| formula | symmetry | theory | result |
|---|---|---|---|
| CsRb2PdCl5 | P4/mbm | HSE06 | calculated smallest valence-to-conduction band separation at the same k-point 3.42 eV; calculated Eg (with SOC) 3.32 eV |
| VSe2O6 | P4cc | r²SCAN+U | B0 39 GPa |
| Pb2ScPaO6 | C2/m | r2SCAN | energy separation between the two highest valence bands 0.64 eV |
| CeBi2NpO8 | P-1 | r2SCAN | E_above_hull 75 meV per atom; cohesive energy per atom 5.41 eV/atom; density 9.09 g/cc; formation enthalpy with spin-orbit coupling -2.378 eV/atom |
| CsRb2TeF | P4/mmm | r²SCAN+rVV10 | electron band mass 0.30 mₑ |
| Pr6N3S4Br | Pnma | r2SCAN | n(Pr 5d) per atom summed over filled states 1.7; occupied Pr 5d band center relative to the valence band maximum -2.38 eV; n(N 2p) per atom summed over filled states 4.0; occupied N 2p band center relative to the valence band maximum -1.13 eV; n(S 3p) per atom summed over filled states 4.7; occupied S 3p band center relative to the valence band maximum -2.28 eV |
| GdFeO3-type BiMnO3 | - | r²SCAN+U | average manganese spin moment with its induced spin polarisation included 4 Bohr magnetons |
| NaAg2UCl8 | P-1 | r²SCAN+U | E_above_hull 53 meV per atom; density 3.70 g/cc |
| Cs2SrPa2O7 | I4/mmm | r2SCAN | shortest Pa–O bond length 2.03 Å; shortest Sr–O bond length 2.88 Å; shortest Cs–O bond length 3.10 Å |
| Pr6Pd13Cd4 | Im-3m | r2SCAN | electric field gradient Vzz at Cd 14.3 ×10²¹ V/m²; Cd-site field-gradient asymmetry parameter 0.00 |
| BaAgAuF6 | C2 | r2SCAN | n(Ag 4d) per atom summed over filled states 9.8; occupied Ag 4d band center relative to the valence band maximum -2.08 eV; n(Ba 5p) per atom summed over filled states 6.0; occupied Ba 5p band center relative to the valence band maximum -11.05 eV; n(Au 5d) per atom summed over filled states 8.7; occupied Au 5d band center relative to the valence band maximum -5.15 eV |
| TiPdAg | I4mm | r2SCAN | n(Ti 3d) per atom summed over filled states 2.8; centroid of the occupied Ti 3d PDOS (EF = 0) -2.14 eV; n(Pd 4d) per atom summed over filled states 9.3; centroid of the occupied Pd 4d PDOS (EF = 0) -3.56 eV; n(Ag 4d) per atom summed over filled states 9.7; centroid of the occupied Ag 4d PDOS (EF = 0) -5.47 eV |
| MnSnGe2Br8 | P-1 | r²SCAN+U+rVV10 | electron effective mass me* at 5° to [1−10] 0.25 mₑ; electron effective mass me* at 6° from c 1.4 mₑ; electron effective mass me* at 12° to [110] 2.3 mₑ |
| LiCa2IO6 | P21/c | r2SCAN | shortest I–O bond length 1.88 Å; shortest Li–O bond length 2.11 Å; shortest Ca–O bond length 2.35 Å |
| Rb2CeP2S7 | C2 | r²SCAN+rVV10 shifted to the HSE06 gap | RI (long-wavelength limit) 1.95; ε∞ 3.81; index of refraction n for 589 nm light 1.99; long-wavelength Δn 0.093; Δn(589 nm) 0.103; νd 32 |
| Mg2NiRh2PdZn2 | P-4m2 | r2SCAN | unscreened plasma energy of the conduction electrons 5.32 eV; minimum unscreened plasma energy over polarizations 5.23 eV; energy of the lowest plasmon mode 13.35 eV; −Re(ε)/Im(ε) at a wavelength of 633 nm 0.27; solar absorptivity of the opaque material 40 %; VLT (10 nm film) 27 % |